{"compound": "an O vacancy with added N near the interface of amorphous Al2O3 on bixbyite In2O3(001)", "system": "0.1 Å into the amorphous Al2O3 from interface 1", "method": "TASK", "remark": "one site in one model; shallow levels aren't counted; includes a wider rearrangement of the stack", "lowest-energy charge state when the Fermi level lies at the valence band edge of bixbyite In2O3 [e]": 3, "stable charge state with the Fermi level at the conduction band minimum of bixbyite In2O3 [e]": -1}